Simulation summary

Task: estimate the PBEsol ΔSCF on r2SCAN+rVV10 geometries result for a Cl atom (bonded to Ti of the surface) of reacted SiHCl3 (split into Cl2HSi (on Si and Ti) and Cl (on Ti)) on clean (001)-oriented C54 TiSi2 surface (coverage 0.64 per nm²) (remark: not checked against measurements; the thin slab distorts; the surface is metastable, as it has a lower form; other products may be lower).
Answer: BE(Cl 2p3/2) + Φ(adsorbate-free surface) − BE(Cl 2p3/2, Cl bonded to Si in SiHCl3 gas) -4.54 eV